Rb2CrTiS4 (Fddd) by r²SCAN+rVV10 → energy above hull 79 meV/atom, cohesive energy 4.20 eV/atom, density 2.95 g/cm³
orthorhombic ScGaO3 (Pnma, no. 62) by r²SCAN shifted to the HSE06 gap → onset of direct absorption at 1 per μm 6.25 eV, calculated onset above band gap 0.03 eV, onset of direct absorption at 10 per μm 6.53 eV, direct absorption at 589 nm 0.00 per μm, efficiency of an ideal solar cell 0.5 μm thick by direct absorption 0.0 %